Computed values

| Crystal | Symmetry | Case | Method | Remark | Weakest principal silicon-29 hyperfine coupling [MHz] | Intermediate-magnitude principal value of the ²⁹Si hyperfine tensor [MHz] | ²⁹Si HF tensor principal value A_ii (largest in magnitude) [MHz] |
|---|---|---|---|---|---|---|---|
| diamond cubic Si | Fd-3m | C on Si's site next to a vacancy of Si, charge -1, spin 1/2, about Cs symmetry, nucleus: Si with 4 Si at 2.35 to 2.36 Å, 5.88 Å from the atom with the most spin | HSE06 | the isotropic part lacks core polarization | -10.9 | -11.3 | -16.8 |